Simulation summary

HSE06 hybrid DFT gives a neutral Mg-on-Zn antisite in Mg4LaZn (Pmma) (24-atom cell) an average DOS within approximately ±0.4 eV of the Fermi level of 0.446 states/eV per atom. r2SCAN meta-GGA predicts that substitutional Bi on the Ti site in TiAu2 (I4/mmm, #139) (1 in every 9 substituted) has an average DOS within approximately ±0.4 eV of the Fermi level of 0.497 states/eV per atom, a DOS spin polarization near EF of 39.52 %, a total magnetic moment per cell of 4.79 μB and a maximum site-projected spin moment of 0.622 μB. HSE06 hybrid DFT gives substitutional Cd on the Al site (12-fold site) in epsilon-Fe5Al8 (1 in every 16 substituted) an average DOS within approximately ±0.4 eV of the Fermi level of 0.285 states/eV per atom, a DOS spin polarization near EF of -6.97 %, a total magnetic moment per cell of 23.58 μB and a maximum site-projected spin moment of 2.935 μB. DFT (PBEsol) gives V7Ni6 (R-3m, #166) an average DOS within approximately ±0.4 eV of the Fermi level of 1.225 states/eV per atom.